First-principles data

CaAg2SnS4 (100) surface (I-42m), 12.2 Å thick film by optB88-vdW => computed Eg (direct) 1.481 eV